Simulation summary

Compound, Space group, Method, Density [g/cm³], Energy above competing phases [meV/atom], Cohesive energy [eV/atom]
Cs2Ba2PtPo2, R-3m, r²SCAN, 5.91, 205, 3.28